DFT results

DFT-r2SCAN gives B on Si's site next to B on Si's site in 4H-SiC (P63mc) (4H polytype, charge -1, C1 symmetry, atom: the defect's B with the shorter distance to its nearest C, with 3 C as neighbours) a largest eigenvalue of the on-site force-constant matrix (all other atoms held fixed) of 21.6 eV/Å², an on-site force constant along the intermediate principal axis (all other atoms fixed) of 20.7 eV/Å² and a smallest eigenvalue of the on-site force-constant matrix with all other atoms held fixed of 9.82 eV/Å².
DFT-r2SCAN gives the B-B pair (B_Be–B_Be) in wurtzite beryllium oxide (P6_3mc) (charge -1, C1 symmetry, atom: the defect's B with the longer distance to its nearest O, with 2 O and 1 B as neighbours) a largest eigenvalue of the on-site force-constant matrix (all other atoms held fixed) of 39.5 eV/Å², an on-site force constant along the intermediate principal axis (all other atoms fixed) of 22.2 eV/Å² and a smallest eigenvalue of the on-site force-constant matrix with all other atoms held fixed of 12.1 eV/Å².
DFT-r2SCAN predicts that the Cl-H pair (Cl_O–H_i) in monoclinic zirconia (P2_1/c) (charge -1, at a 3-fold site of O, C1 symmetry, atom: the defect's H, with 2 Zr and 2 O as neighbours) has a largest eigenvalue of the on-site force-constant matrix (all other atoms held fixed) of 8.68 eV/Å², an on-site force constant along the intermediate principal axis (all other atoms fixed) of 4.69 eV/Å², a smallest eigenvalue of the on-site force-constant matrix with all other atoms held fixed of 2.84 eV/Å² and a harmonic zero-point energy difference (H minus D) of 63 meV.
DFT-r2SCAN gives the Na-Li pair (Na_Zn–Li_i) in wurtzite zinc oxide (charge 0, Cs symmetry, atom: the defect's Li, with 3 O, 1 Na and 5 Zn as neighbours) (remark: the structure may be metastable in r2SCAN) a largest eigenvalue of the on-site force-constant matrix (all other atoms held fixed) of 9.14 eV/Å², an on-site force constant along the intermediate principal axis (all other atoms fixed) of 5.96 eV/Å² and a smallest eigenvalue of the on-site force-constant matrix with all other atoms held fixed of 3.72 eV/Å².
DFT-r2SCAN gives the C-N pair (C_O–N_O) in hafnium oxide (Pca2_1) (charge 0, at a 4-fold site of O, C1 symmetry, atom: the defect's N, with 1 C and 4 Hf as neighbours) a largest eigenvalue of the on-site force-constant matrix (all other atoms held fixed) of 25.4 eV/Å², an on-site force constant along the intermediate principal axis (all other atoms fixed) of 22.0 eV/Å² and a smallest eigenvalue of the on-site force-constant matrix with all other atoms held fixed of 7.11 eV/Å².
DFT-r2SCAN gives the C-P pair (C_N–P_Si) in sinoite (disilicon dinitride oxide) (charge +1, C1 symmetry, atom: the defect's P, with 1 O, 2 N and 1 C as neighbours) a largest eigenvalue of the on-site force-constant matrix (all other atoms held fixed) of 51.9 eV/Å², an on-site force constant along the intermediate principal axis (all other atoms fixed) of 46.5 eV/Å² and a smallest eigenvalue of the on-site force-constant matrix with all other atoms held fixed of 45.3 eV/Å².
DFT-r2SCAN predicts that Ag on Cd's site next to Na on Cd's site in zinc-blende CdTe (F-43m) (charge 0, Cs symmetry, atom: the defect's Na, with 6 Te, 1 Ag and 2 Cd as neighbours) has a largest eigenvalue of the on-site force-constant matrix (all other atoms held fixed) of 1.81 eV/Å², an on-site force constant along the intermediate principal axis (all other atoms fixed) of 1.66 eV/Å² and a smallest eigenvalue of the on-site force-constant matrix with all other atoms held fixed of 1.53 eV/Å².
DFT-r2SCAN predicts that Al on Sc's site next to interstitial H in cubic Sc2O3 (Ia-3) (charge +1, C1 symmetry, atom: the defect's H, with 1 O and 1 Sc as neighbours) has a largest eigenvalue of the on-site force-constant matrix (all other atoms held fixed) of 36.1 eV/Å², an on-site force constant along the intermediate principal axis (all other atoms fixed) of 4.03 eV/Å², a smallest eigenvalue of the on-site force-constant matrix with all other atoms held fixed of 2.63 eV/Å² and a harmonic zero-point energy difference (H minus D) of 88 meV.